Simulation summary

MACE-MPA-0 (machine-learned potential) predicts that Mn2Fe2PdPt in P2/m (on the lattice of Mn2Fe2PdNi) has a lowest optical phonon at the zone centre (negative if imaginary) of 87.08 cm⁻¹.
DFT (LDA) gives BeHg3S4 in I-42m a mean electron effective mass of 0.06 m_e.
r2SCAN+rVV10 gives Ge2STe in R3m (at 6 gigapascals) (remark: without LO-TO splitting) a highest zone-center phonon frequency of 229 cm-1.
hybrid DFT (HSE06) predicts that YPd2Ge2 in I4/mmm has a volume of 18.2 Å³/atom.
hybrid DFT (HSE06) predicts that Al3P2As in Imm2 ((001) biaxial strain, ε∥ = +1.6%, ε⊥ = 0) has a theoretical band gap of 2.18 eV.
DFT-PBEsol predicts that LaGe2NbO8 in I-4m2 has a long-wavelength refractive index (mean over directions) of 2.221 and a birefringence (extraordinary less ordinary index) of 0.129.
SevenNet-0 (machine-learned potential) predicts that LaBiAl2O6 in Imm2 (+1.5% uniaxial strain along [100]) has an energy relative to the unstrained cell of 1.827 meV/atom and a uniaxial stress, positive in tension of 3.440 GPa.
r2SCAN+SOC gives CaZnSi3 in I4mm a volume of 18.3 Å³/atom.
DFT-PBEsol gives Mn2CdZnO4 in I-42m (remark: not the ground state) a formation energy of -1.21 eV/atom.
AM05+U gives GdScCu2O2Te2 in P4mm (remark: doubtful) a hole mass (harmonic mean over directions) of 0.429 m_e.
DFT-PBEsol predicts that SrSc2O4 in Fd-3m has a volume of 13.9 Å³/atom.
r2SCAN+D3(BJ) predicts that In2Ga2S3Se in R3m (-1% biaxial strain in the (0001) plane) (remark: without LO-TO splitting) has a highest zone-center phonon frequency of 331 cm-1.